wurtzite Al0.86B0.14N(0001) capacitor with Ti(0001) electrodes under short-circuit boundary conditions, 8 cation layers thick, ordered alloy with zigzag minority-cation chains, hcp Ti strained to match the film, single domain by r2SCAN+rVV10 (remark: not checked against measurements) => minimum in-plane principal strain applied to the electrode to match the film (positive for tension) 3.5 %, principal strain ε_max of the electrode constrained to the film lattice (negative if compressive) 3.8 %